Simulation summary

- Y2PtIn [P4/mmm]: DFT (PBEsol) (remark: doubtful) avg. Fermi velocity v$_F$ 3.825 10⁵ m/s
- intermetallic W$_2$MoPd [P4/mmm, No. 123]: DFT (PBEsol) (remark: without LO-TO splitting) ω$_{max}$(Γ) 247 1/cm